Computed values

crystal	system	functional	remark	result
transition state for S diffusion into the Si-terminated tetragonal WSi2(112) surface	between the most favorable site in the first 2.15 Å below the surface and the most favorable one 2.15–4.3 Å down, 1.2 S atoms/nm²	rev-vdW-DF2	the saddle leads to a state with a displaced host atom	vibrational frequency of S in the fixed host (lower of two modes across the path) 404 cm⁻¹; vibrational frequency of S in the fixed host (higher of two modes across the path) 548 cm⁻¹
gaseous WF4(NH2)	name: amidotetrafluorotungsten	G0W0@ωB97X-D3(BJ)//ωB97X-D3(BJ)	not checked against measurements	binding energy of occupied level 7 (counted from the highest, with levels of like energy grouped) 15.9 eV; binding energy of occupied level 8 (counted from the highest, with levels of like energy grouped) 16.3 eV; binding energy of occupied level 9 (counted from the highest, with levels of like energy grouped) 16.5 eV; binding energy of occupied level 10 (counted from the highest, with levels of like energy grouped) 17.0 eV; binding energy of occupied level 11 (counted from the highest, with levels of like energy grouped) 17.9 eV; binding energy of occupied level 12 (counted from the highest, with levels of like energy grouped) 18.6 eV
gaseous Gd(C12H22NO2)3 (C12H22NO2 has SMILES CCC(C=C([O-])C(C)(C)C)=NCCOC)	from the crystal with space group P-1, 2 formula units per primitive cell, hypothetical packing copied from the Nd analogue	rev-vdW-DF2	-	lowest harmonic wavenumber 22 cm-1
interstitial C at the (101) twin boundary in C54 TiSi2	1.24 solute atoms per nm², with a the shortest axis and c the longest	PBEsol	not checked against measurements	segregation energy from the same sort of site in bulk TiSi2 (negative if bound) (most stable site) -0.94 eV
amorphous HfO2 on amorphous SiO2	O atom (bonded to 2 Si at 1.69 to 1.71 Å and 1 Hf at 2.40 Å; 3.3 Å from the defect's centre; 1.5 Å into the amorphous SiO2 from the interface) at interstitial O (charge -2; 1.4 Å into the amorphous SiO2 from the interface) in a stack	HSE06	one small model of the interface; includes a wider rearrangement of the stack	intrinsic-atomic-orbital (IAO) charge of O (ground state) -0.89 e
non-crystalline In-Zn oxide of metal composition In:Zn = 5:1	O atom (bonded to 3 In and 1 Zn; 2.64 Å from the defect) at interstitial H (charge -1; as H on metal; nearest metals Zn at 1.7 Å, In at 2.0 Å, Zn at 2.5 Å, Zn at 3.2 Å and In at 3.3 Å)	r²SCAN	such values missed their lab check; a learned potential made the glass; usually not the lowest form at this charge	quadrupole coupling C_Q of ¹⁷O -1.51 MHz; field-gradient asymmetry η 0.88
amorphous In-Ga-Zn-O (In:Ga:Zn = 1:3:6)	In atom (bonded to 5 O; 3.53 Å from the defect) at an O vacancy holding two H (charge 0; as two H on metals; the missing O was bonded to 4 Zn; nearest metals Zn at 1.8 Å, Zn at 2.1 Å, Zn at 2.4 Å, Zn at 2.8 Å and Ga at 3.4 Å)	LAK on r²SCAN geometries	such values missed their lab check, which had only other elements; a learned potential made the glass; the sign means little, as η is near 1	quadrupole coupling C_Q of ¹¹⁵In -180 MHz
surface-hydroxylated m-ZrO2(-111) (4.5 OH_br/nm²)	surface O atom (bonded to 3 Zr, and to Zn of the adsorbate; 1.2 Å below the adsorbate-free surface's top heavy atom) beside intact adsorbed ZnEt2, areal coverage of 0.75 per square nanometer	r²SCAN+rVV10	a bond of the surface opens	shortest bond length O-Zr 2.13 Å; longest bond length O-Zr 2.24 Å; bond length O-Zn (to the adsorbate) 2.07 Å